the gas-phase ion-pair formation e⁻ + CH3Cl → CH3⁺ + Cl⁻ + e⁻ by ωB97M-V//ωB97X-D3(BJ) (remark: not checked against measurements) => 0 K thermochemical threshold energy 9.73 eV
gaseous MoMeF4, name: tetrafluoro(methyl)molybdenum by ωB97M-V//ωB97X-D3(BJ) => negative-ion energy change on relaxing from the neutral's geometry -0.83 eV
reaction Co(acac)2(g) + Si2H6(g) → CoSi2(s) + 3 C2H2(g) + 4 CO(g) + 7 H2(g), acac: acetylacetonate by optB88-vdW//rev-vdW-DF2 (remark: this method missed its lab check, putting depositions too far uphill) => electronic energy of reaction 11.26 eV, ΔrG at 200 °C, pi = 1 bar for every gas 1.83 eV, ΔrG at 300 °C, pi = 1 bar for every gas 0.18 eV, ΔrG at 400 °C, pi = 1 bar for every gas -1.48 eV
amorphous Si₃N₄ surface with 4.3 NH₂ nm⁻² and 4.3 NH nm⁻², reaction [C2H3O2]* + Hf(NO3)4 → NO3* + [C2H3O2]Hf(NO3)3 at a full inhibitor layer of acetic acid (bound by AcOH + NH2* → C2H3O2* + NH3; 4.3 per nm²), less one molecule per cell,, 1.16 nm² supercell by optB88-vdW//r2SCAN+rVV10 (remark: not checked against measurements; its edge-sharing tetrahedra may be unusually reactive; one patch of a glass that a learned potential made; the slab has a lower form) => E(adsorbed products) − E(separated reactants) -0.91 eV, reaction energy between isolated reactants and isolated products 0.02 eV
ordered PbZr₀.₅Ti₀.₅O₃ (R3m), In_{Pb}, at the 3a Wyckoff position with 9 O nearest neighbours, average distance 2.77 Å by r2SCAN with HSE06 band edges (remark: this method missed its lab check) => most positive stable charge state 1 e, lowest thermodynamically stable charge state -1 e
wurtzite AlN with Sc on 41.7% of the cation sites, (0001) film at +3% biaxial strain, one quasi-random Al28Sc20N48 cell, uniform polarization reversal through the layered hexagonal structure by PBEsol => switched charge density along c divided by two (Ps) 52.1 μC/cm2
amorphous SiO₂ with a surface OH concentration of 4.1 per nm², reaction O-H* + SiH3(NSi2H6) → O-SiH3* + disilazane (first ligand exchange), 1.45 nm² surface cell by HSE06-D3(BJ)//r2SCAN+rVV10 (remark: not checked against measurements; one patch of a glass that a learned potential made) => reactant adsorption energy (negative if bound) -0.88 eV, energy of the separated products relative to the separated reactants -0.47 eV, reaction energy ΔE, separated reactants → separated products, at the most favorable site found -0.62 eV, energy change from separated reactants to products still adsorbed on the surface -1.13 eV, energy cost of desorbing the gaseous product from the surface 0.66 eV
aqueous-phase reaction between HF and B(OH)₂(NHSiH₃) forming SiH₃(NH₂) and BF(OH)₂, undissociated solutes at 1 mol L⁻¹ in pure water, no explicit solvent molecules by PBE0-D3(BJ)/SMD//B3LYP-D4 (remark: ωB97M-V favors borates' fluorination far too much, to judge by measurements; the continuum hydrates HF too weakly) => Gibbs free energy of reaction at 25 °C -38.4 kJ mol⁻¹
the product complex of the gas-phase ligand exchange HfF4 + SiH2Cl2 → HfClF3 + SiH2ClF, singlet by PW6B95-D3(BJ)//ωB97X-D3(BJ) (remark: not checked against measurements) => ΔH(298 K) relative to separated reactants -57.8 kJ mol⁻¹
amorphous InGaZnO4 of low density (4.75 g/cm³), Zn atom (bonded to 4 O; 2.27 Å from the defect) at interstitial H (charge -1; as a hydroxyl; nearest metals Zn at 2.3 Å, Ga at 2.3 Å, In at 2.6 Å, In at 2.8 Å and In at 2.8 Å) by LAK on r2SCAN geometries (remark: such values missed their lab check; a learned potential made the glass; it may ionize in a larger cell; metals trap two of the electrons, and in HSE06 such forms are almost never as stable as charge +1; includes a lasting rearrangement of the glass) => ⁶⁷Zn quadrupole coupling C_Q (eQV_zz/h) 20.1 MHz
a-SiBCN containing 8 at.% H (Si₂₈B₂₄N₅₄C₈H₁₀ cell), reaction Si-C + H2O → Si-OH + H-C of one molecule with one Si-C bond, attack on Si bonded to 3 N and 1 C, at one 1.82 Å bond chosen for a low-energy TS, the leaving C linked to 1 B and 2 Si with angles of 106° and 133° to that bond by transition-state theory on r2SCAN+rVV10 (remark: not checked against measurements; the glass is a bond-switching model; other bonds change too; the attacked bond doesn't fully break; no tunnelling or back reaction) => log10(A/s⁻¹) at 25 °C (ZPE term included in A) 14.2, log10(A/s⁻¹) at 400 °C (ZPE term included in A) 13.0, log10(A/s⁻¹) at 900 °C (ZPE term included in A) 12.7
gas-phase dissociation HfCp(NMe2)3⁺ → HfCp(NMe2)2⁺ + NMe2 by ωB97M-V//ωB97X-D3(BJ) (remark: not checked against measurements) => dissociation energy D_0 2.38 eV
tantalum mononitride (P-6m2), carbon hopping between interstitial positions, C on the N site with that atom kicked out in the ground state, along the fastest diffusion direction, in the (001) plane by r2SCAN + harmonic transition-state theory (remark: not checked against measurements; a lower path may have been missed; most of the impurity would be trapped at vacancies, so a measured diffusivity would be lower) => log₁₀ D (D in m²/s) at 100 °C -43.1, log₁₀ D (D in m²/s) at 400 °C -26.9, log₁₀ D (D in m²/s) at 800 °C -19.3, effective activation energy of diffusivity, −kB d(ln D)/d(1/T), at 400 °C 2.70 eV, log₁₀[D₀/(m² s⁻¹)] at 400 °C -6.7
AlMo₃ (Pm-3n), W_{Mo} by LAK + defect scattering theory (remark: not checked against measurements; spin-orbit coupling would change it) => residual resistivity increase per at.% of defects, dilute limit 0.351 μΩ cm per at.%
titanium monosilicide (Pnma), (110) surface, outer planes as cut: Ti/Si/Si/Ti at depths of 0.0/0.4/0.7/1.1 Å, axes: 6.5 × 3.6 × 5.0 Å by optB88-vdW//rev-vdW-DF2 (remark: not checked against measurements) => WF 4.3 eV
outward diffusion of O at the ferromagnetic Co(0001) surface, 2.1 at./nm² of O, subsurface-to-surface migration between the most stable sites, starting depth up to 2.15 Å by RPBE on rescaled rev-vdW-DF2 geometries => overall classical barrier height (ZPE excluded) 0.00 eV